First-principles data

PtNi5Se8 in I-4m2, No. 119, neutral nickel vacancy defect (4-fold site), supercell size: 28 atoms, reference: pure elements by PET-OMat-S (machine-learned potential) → E_form 0.63 eV